Calculated properties

Formula; Space group; System; Method; Remark; Result
TiSiO4; Pmc2_1; -; r2SCAN meta-GGA; doubtful; mh* (harmonic average over directions) 1.716 m_e
LiAl3; -; (111) film, about 12 Å thick, with Ga for the outermost Al; DFT (PBEsol); -; "mean nearest-neighbour (NN) spacing 2.807 Å; separation of the outermost nuclei along the surface normal 9.688 Å; distance from a substituent to the closest unsubstituted atom of the slab 2.821 Å"
Co2PtAl; Pmmm; (110) surface, 8.5 Å film; DFT (PBE); -; "D(E) averaged from about 0.2 eV below to about 0.2 eV above EF 1.283 states/eV per atom; spin polarization near the Fermi level -66.02 %; max. atomic spin moment ms 1.527 μB"
double perovskite Sr2ZnWO6; P2_1/c; (010)-oriented surface, slab thickness = 8.4 Å; DFT (PBE); -; surface formation energy 1.01 J/m²